First-principles data

When Cs2MnV2O6Br2 [Cmm2] is calculated with r2SCAN+U, the density is 3.89 g/cm³ and the energy relative to the most stable decomposition products is 11 meV atom⁻¹.

When rubidium fluoride (RbF) [Amm2] is calculated with r2SCAN+rVV10, the density is 4.40 g/cm³ and the cohesive energy per atom is 3.73 eV atom⁻¹. Experiment gives RbF (Fm-3m) a cohesive energy of 169.8 kcal/mol. Experiment gives RbF (halite type, Fm-3m) a density of 3.86 g/cm³.

When Sr2CdAs2 (strontium cadmium arsenide) [Cmc21] is calculated with r2SCAN+rVV10, the density is 5.10 g/cm³, the energy relative to the most stable decomposition products is -72 meV atom⁻¹ and the cohesive energy per atom is 3.42 eV atom⁻¹.

When LiCoO2 [Pmma] is calculated with DFT-r2SCAN, the density is 5.11 g/cm³ and the cohesive energy per atom is 4.69 eV atom⁻¹. In experiments on LiCoO2 (α-NaFeO2 type, R-3m), the density is 5.06 g/cm³ (theoretical density of the crystal).

We ran DFT-r2SCAN on Cu3Ge [Fm-3m] and found that its density is 8.78 g/cm³, its cohesive energy per atom is 3.82 eV atom⁻¹ and its DOS(E_F) is 0.22 per eV per atom.

We ran DFT-r2SCAN on Li3PtH6 (lithium platinum hydride) [P-3m1] and found that its density is 3.71 g/cm³, its energy relative to the most stable decomposition products is 94 meV atom⁻¹, its cohesive energy per atom is 2.80 eV atom⁻¹ and its DOS(E_F) is 0.11 per eV per atom.

We ran r2SCAN+rVV10 on CdTeO3 [Aem2] and found that its density is 6.78 g/cm³ and its cohesive energy per atom is 3.69 eV atom⁻¹. Experimentally, CdTeO3 (cubic) has a density of 5.99 g/cm³.

We ran r2SCAN+rVV10 on YFeI (yttrium iron iodide) [P-3m1] (without spin polarization) and found that its density is 5.87 g/cm³, its cohesive energy per atom is 4.17 eV atom⁻¹ and its DOS(E_F) is 0.803 per eV per atom.